r2SCAN with semicore states gives an O atom (bonded to 1 In and 2 Ga at 1.82 to 2.12 Å) in amorphous In-Ga-Zn oxide (In:Ga:Zn = 1:3:2) (defect-free, quenched sample 1) (remark: such values missed their lab check; a learned potential made the glass) a C_Q (e²qQ/h) of ¹⁷O of 4.36 MHz.
HSE06 on r2SCAN geometries predicts that an O atom (bonded to 2 In, 1 Ga and 1 Zn at 1.86 to 2.30 Å) in low-density a-InGaZnO4 model with ρ = 5.53 g·cm⁻³ (melt-quench model no. 2, without defects) (remark: such values missed their lab check; a learned potential made the glass) has a C_Q (e²qQ/h) of ¹⁷O of -0.88 MHz.
HSE06 on r2SCAN geometries predicts that an O atom (bonded to 3 In and 1 Zn at 2.03 to 2.27 Å) in a-InZnO (In:Zn = 1:1) (melt-quench model no. 1, without defects) (remark: such values missed their lab check; a learned potential made the glass) has a C_Q (e²qQ/h) of ¹⁷O of -2.30 MHz.
HSE06 on r2SCAN geometries predicts that an O atom (bonded to 2 Ga and 2 Zn at 1.81 to 2.32 Å) in amorphous 1:2:1 indium-gallium-zinc oxide (melt-quench model no. 2, without defects) (remark: such values missed their lab check; a learned potential made the glass) has a C_Q (e²qQ/h) of ¹⁷O of 4.12 MHz.